Calculations on BiSb (space group R3m) (+4.5% biaxial strain in the (11-20) plane) with DFT-r2SCAN yield a volume per atom of 36.4 Å³/atom.